{"formula": "VBrCl", "sg": "Cm, #8", "xc": "MACE-MPA-0+D3(BJ) (machine-learned potential)", "remark": "doubtful", "GH [GPa]": 14.80, "aggregate Young's modulus Y (VRH) [GPa]": 37.27, "isotropic Poisson ratio (VRH)": 0.259}